Simulation summary

At the PBE level, Nb4B3C (Cmcm) shows a density of 7.50 g/cm³, a cohesive energy Ec of 7.55 eV per atom and a density of states at the Fermi level of 0.38 per eV per atom.

At the r2SCAN level, hexagonal Sc3Ni2CdAl3 (P-6, No. 174) shows a net magnetization of 0.00 μB/atom.

At the HSE06 level, tetragonal Ti2RhIrBi2 (P-4m2, No. 115) shows a computed smallest direct gap of 1.47 eV.

At the r2SCAN+U level, tetragonal BaCrF4 (I4/mcm, No. 140) (remark: the magnetic order is undecided) shows a net magnetization of 0.67 μB/atom.

In experiments on HgCd3 (phase not stated), the formation enthalpy is -0.0169 eV/atom. According to r2SCAN+rVV10, rhombohedral HgCd3 (R-3m, No. 166) has a formation enthalpy of 0.01 eV per atom.

According to r2SCAN+U, rhombohedral Ca3ZnMnO6 (R-3c, No. 167) has a formation enthalpy of -2.69 eV per atom.

According to HSE06, orthorhombic CsHgScF6 (Pmmm, No. 47) has a computed smallest direct gap of 5.00 eV.

At the HSE06 level, monoclinic Sr2Hf2Ta2O11 (P21/c, No. 14) shows a V/N of 12.7 Å3/atom.

At the r2SCAN+rVV10 level, Cu5O6 (C2/m) (remark: the magnetic order is undecided) shows a net magnetization of 0.00 μB/atom.

At the HSE06 level, monoclinic NaErO2 (C2/c, No. 15) (remark: 4f levels left out) shows a computed bandgap energy of 6.03 eV.

According to r2SCAN, KAlSiS4 (I-4) has a formation enthalpy of -1.23 eV per atom.

At the r2SCAN+U level, elpasolite Rb2NaCoF6 shows a density of 4.11 g/cm³ and an energy relative to competing phases of -51 meV/atom.

At the r2SCAN+rVV10 level, tetragonal RuBi4I2 (I4/m, No. 87) shows a V/N of 34.3 Å3/atom.

At the r2SCANh level, orthorhombic SrCa2PN (Pnma, No. 62) shows a V/N of 22.5 Å3/atom.

According to r2SCAN+U, Li3Fe2O5 (P-1) has a density of 4.05 g/cm³ and an energy relative to competing phases of 18 meV/atom.

At the PBE level, orthorhombic Cs2Hf2O5 (Fddd, No. 70) shows a computed smallest direct gap of 3.67 eV.